PBEsol+D3 predicts that Br substituting for I (next to 1 Ca and 2 Sr) in SrCaI4 (P2/m) (1 in 16) (remark: doubtful: it includes the strain energy of another functional's geometry) has a substitution energy E_sub of -0.45 eV.

hybrid DFT (HSE06) predicts that Sb substituting for Ta (site 1 of 2) in SrTa4O11 (P6322) (1 in 8) (remark: doubtful: it includes the strain energy of another functional's geometry) has a substitution energy E_sub of 5.59 eV.

hybrid DFT (HSE06) predicts that the Co_V defect in A15 V3Pd (Pm-3n) (on 1 of 24 sublattice sites) has a substitution energy E_sub of 1.02 eV.

DFT (PBEsol) predicts that the Ge_In defect in Ba-Au-Zn-In compound BaAuZnIn (R3m) (on 1 of 8 sublattice sites) has a substitution energy E_sub of 0.08 eV.

DFT (LDA) gives the Mg_In defect (site 2 of 3) in In3Ga2Al3As8 (indium gallium aluminum arsenide) (P222) (on 1 of 6 sublattice sites) (remark: doubtful: it includes the strain energy of another functional's geometry) a substitution energy E_sub of 0.10 eV.

vdW-DF2 gives the Ge_Al defect (site 2 of 3) in InGaAl3N5 (indium gallium aluminum nitride) (Cm) (on 1 of 9 sublattice sites) (remark: doubtful: it includes the strain energy of another functional's geometry) a substitution energy E_sub of 4.66 eV.

PET-OMAD-S (machine-learned potential) predicts that the Lu_W defect in D019 WIr3 (P6_3/mmc) (on 1 of 6 sublattice sites) has a substitution energy E_sub of -0.52 eV.

DFT (r2SCAN) predicts that the Ga_Si defect in Rh2Si (rhodium silicide) (Pnma) (on 1 of 8 sublattice sites) has a substitution energy E_sub of 0.84 eV.

DFT (PBEsol) predicts that the I_Se defect (site 2 of 2) in Pb2SeTe (P2/m) (on 1 of 6 sublattice sites) has a substitution energy E_sub of 0.19 eV.

SevenNet-l3i5 (machine-learned potential) gives the Se_S defect (next to 3 Cd) in PbCd3S4 (lead cadmium sulfide) (Cm) (on 1 of 16 sublattice sites) a substitution energy E_sub of 0.09 eV.

DFT (r2SCAN) predicts that the Sn_Si defect (5-fold site) in Sr2Au4ZnSi3 (strontium gold zinc silicide) (C222) (on 1 of 9 sublattice sites) has a substitution energy E_sub of -0.19 eV.

r2SCAN+SOC predicts that Ga substituting for Zn in TiCu4ZnAl2 (P4/mmm) (1 in 4) has a substitution energy E_sub of 0.18 eV.

DFT (r2SCAN) gives P substituting for S (next to 2 Hg and 2 Zn) in HgZn5S3Se3 (Pm) (1 in 6) a substitution energy E_sub of 1.92 eV.

r2SCAN+rVV10 predicts that the As_Si defect in La3FeAl3Si2 (lanthanum iron aluminum silicide) (P31m) (on 1 of 6 sublattice sites) (remark: doubtful: it includes the strain energy of another functional's geometry) has a substitution energy E_sub of -1.44 eV.

DFT (LDA) gives I substituting for Te (next to 2 Bi, 3 K and 1 Sc) in K2ScBiTe4 (P2/m) (1 in 16) (remark: doubtful: it includes the strain energy of another functional's geometry) a substitution energy E_sub of -0.07 eV.

r2SCAN+rVV10 gives Pd substituting for Ru in V2Ru (I4/mmm) (1 in 9) a substitution energy E_sub of 1.34 eV.

DFT (PBEsol) gives the In_Zn defect in Zn-Al compound ZnAl3 (C2/m) (on 1 of 9 sublattice sites) a substitution energy E_sub of 0.45 eV.

rMS-RPBEl gives the C_B defect in Ta5GaB2 (tantalum gallium boride) (Fmmm) (on 1 of 8 sublattice sites) (remark: doubtful: it includes the strain energy of another functional's geometry) a substitution energy E_sub of 0.85 eV.

DFT (PBEsol) gives Hf substituting for Sc in ScZrRuCo (P4mm) (1 in 8) a substitution energy E_sub of -0.14 eV.

optB86b-vdW gives the P_N defect in NaBa4B3N6 (Im-3m) (on 1 of 12 sublattice sites) (remark: doubtful: it includes the strain energy of another functional's geometry) a substitution energy E_sub of 1.76 eV.

DFT (PBEsol) predicts that Au substituting for Cu in CuAl7 (P4/mmm) (1 in 4) has a substitution energy E_sub of -0.44 eV.

hybrid DFT (HSE06) predicts that W substituting for Ta (site 1 of 2) in Ta3Nb4 (I4/mmm) (1 in 15) has a substitution energy E_sub of -0.08 eV.

DFT (PBEsol) predicts that I substituting for Se in Cu2CdSnS2Se2 (Fmm2) (1 in 8) has a substitution energy E_sub of 0.67 eV.

PET-OMAD-S (machine-learned potential) gives the In_Al defect (site 2 of 3) in Ti-Ta-Al compound Ti4TaAl5 (P4/mmm) (on 1 of 20 sublattice sites) a substitution energy E_sub of 0.72 eV.